Q: What does HISS give for interstitial N in monoclinic HfO2 in P21/c (net spin 0 μB at charge +1 and 1 μB at charge 0, in a metastable form at charge +1) (remark: a lower electronic state was found; one vibration describes it poorly; such values missed their lab check)?
A: The Huang–Rhys factor on the q = +1 potential energy surface, starting from the q = 0 structure is 49, the ħΩ (charge +1, +1/0 configuration coordinate) is 46 meV and the ħΩ (charge 0, +1/0 configuration coordinate) is 33 meV.

Task: estimate the r2SCAN result for interstitial Ir in alpha-Al2O3 in R-3c (net spin 0 μB at charge -1 and 1 μB at charge -2) (remark: the same atoms are lower as another defect; one vibration describes it poorly; from an extrapolated curve; such values missed their lab check).
Answer: Huang–Rhys factor on the q = -2 potential energy surface, starting from the q = -1 structure 71

Q: What does DD-r2SCAN give for Rh at the Zr position in monoclinic ZrO2 in P2_1/c (net spin 1 μB at charge -4 and 0 μB at charge -5, in a metastable form at charge -4) (remark: one charge is never the lowest (negative U); it has rearranged away from the named sites; a lower electronic state was found; one vibration describes it poorly; such values missed their lab check)?
A: The Huang–Rhys factor on the q = -4 potential energy surface, starting from the q = -5 structure is 57, the ħΩ (charge -4, -4/-5 configuration coordinate) is 15 meV, the Huang–Rhys factor on the q = -5 potential energy surface, starting from the q = -4 structure is 81 and the ħΩ (charge -5, -4/-5 configuration coordinate) is 20 meV.

Task: estimate the HSE06 result for P at the Si position in alpha-quartz SiO2 in P3_221 (net spin 1 μB at charge 0 and 0 μB at charge -1, in a metastable form at charge 0) (remark: one charge is never the lowest (negative U); one vibration describes it poorly; such values missed their lab check).
Answer: Huang–Rhys factor on the q = 0 potential energy surface, starting from the q = -1 structure 70, ħΩ (charge 0, 0/-1 configuration coordinate) 46 meV, Huang–Rhys factor on the q = -1 potential energy surface, starting from the q = 0 structure 46, ħΩ (charge -1, 0/-1 configuration coordinate) 50 meV and PL FWHM (0 K, hole capture, initial charge -1) 0.54 eV

Task: estimate the HSE06 result for Sn on Si's site in β-Si3N4 in P63/m (net spin 1 μB at charge -1 and 0 μB at charge -2) (remark: one charge is never the lowest (negative U); it has rearranged away from the named sites; one vibration describes it poorly; such values missed their lab check).
Answer: Huang–Rhys factor on the q = -1 potential energy surface, starting from the q = -2 structure 48, ħΩ (charge -1, -1/-2 configuration coordinate) 23 meV, Huang–Rhys factor on the q = -2 potential energy surface, starting from the q = -1 structure 150, ħΩ (charge -2, -1/-2 configuration coordinate) 17 meV and PL FWHM (0 K, hole capture, initial charge -2) 0.42 eV

Task: estimate the HISS result for S at the O position in bixbyite In2O3 (net spin 0 μB at charge +4 and 1 μB at charge +3, in a metastable form at charge +4) (remark: the same atoms are lower as another defect; a lower electronic state was found; one charge is never the lowest (negative U); one vibration describes it poorly; such values missed their lab check).
Answer: Huang–Rhys factor on the q = +4 potential energy surface, starting from the q = +3 structure 52, ħΩ (charge +4, +4/+3 configuration coordinate) 47 meV and ħΩ (charge +3, +4/+3 configuration coordinate) 27 meV

Task: estimate the HISS result for a Ge interstitial in Si (net spin 1 μB at charge +1 and 0 μB at charge 0, in a metastable form at charge 0) (remark: one charge is never the lowest (negative U); one vibration describes it poorly; such values missed their lab check).
Answer: Huang–Rhys factor on the q = +1 potential energy surface, starting from the q = 0 structure 39, ħΩ (charge +1, +1/0 configuration coordinate) 13 meV, Huang–Rhys factor on the q = 0 potential energy surface, starting from the q = +1 structure 29, ħΩ (charge 0, +1/0 configuration coordinate) 8 meV and FWHM at 0 K of the luminescence from electron capture by a centre of charge +1 0.07 eV

Task: estimate the HISS result for P at the O position in InGaZnO4 in P2/m (with its cations ordered, on the O site with 2 Ga + 2 Zn neighbours at a mean 2.03 Å, net spin 0 μB at charge +1 and 1 μB at charge 0, in a metastable form at charge +1) (remark: one charge is never the lowest (negative U); one vibration describes it poorly; such values missed their lab check).
Answer: Huang–Rhys factor on the q = +1 potential energy surface, starting from the q = 0 structure 41, ħΩ (charge +1, +1/0 configuration coordinate) 36 meV, ħΩ (charge 0, +1/0 configuration coordinate) 23 meV and PL FWHM (0 K, hole capture, initial charge 0) 0.34 eV

Q: What does HSE06 give for Ge at the Al position in AlN (net spin 1 μB at charge 0 and 0 μB at charge -1) (remark: one charge is never the lowest (negative U); one vibration describes it poorly; such values missed their lab check)?
A: The Huang–Rhys factor on the q = 0 potential energy surface, starting from the q = -1 structure is 33, the ħΩ (charge 0, 0/-1 configuration coordinate) is 39 meV, the Huang–Rhys factor on the q = -1 potential energy surface, starting from the q = 0 structure is 29, the ħΩ (charge -1, 0/-1 configuration coordinate) is 54 meV and the PL FWHM (0 K, hole capture, initial charge -1) is 0.51 eV.

Q: What does r2SCAN give for a vacancy of Ga in β-Ga2O3 in C2/m (on the Ga site with 4 O neighbours at a mean 1.84 Å, net spin 3 μB at charge +2 and 2 μB at charge +1) (remark: the same atoms are lower as another defect; the spin is unsure; one charge would lose its carrier to a band; one vibration describes it poorly; from an extrapolated curve; such values missed their lab check)?
A: The Huang–Rhys factor on the q = +2 potential energy surface, starting from the q = +1 structure is 42.

Q: What does r2SCAN give for S on O's site in MgO in Fm-3m (net spin 0 μB at charge +2 and 1 μB at charge +1) (remark: the spin is unsure; one charge would lose its carrier to a band; one vibration describes it poorly; from an extrapolated curve; such values missed their lab check)?
A: The Huang–Rhys factor on the q = +2 potential energy surface, starting from the q = +1 structure is 10.

Q: What does HISS give for an Ag interstitial in 4H-SiC (net spin 0 μB at charge +1 and 1 μB at charge 0) (remark: one charge is never the lowest (negative U); one vibration describes it poorly; from an extrapolated curve; such values missed their lab check)?
A: The Huang–Rhys factor on the q = 0 potential energy surface, starting from the q = +1 structure is 67.